According to rev-vdW-DF2//r2SCAN+rVV10, the reaction O(g) → O(surface) on initially bare 4H-SiC(11-20) slab + 0.9 O nm⁻² (1.07 nm² cell) (remark: r2SCAN+rVV10 missed its lab check on metals; a rebuilt layer, which a real surface needn't reach; this coverage is unstable against its neighbours, or a lower structure was missed) has a mean ΔE_rxn from zero up to this coverage of -6.06 eV.
According to HSE06 on r2SCAN geometries, an In atom (bonded to 6 O at 2.09 to 2.36 Å) (the lower in coupling of 2 such) in amorphous 3:2:1 indium-gallium-zinc oxide (defect-free, quenched sample 5) (remark: such values missed their lab check, which had only other elements; a learned potential made the glass) has a ¹¹⁵In quadrupolar coupling constant C_Q of -260 MHz.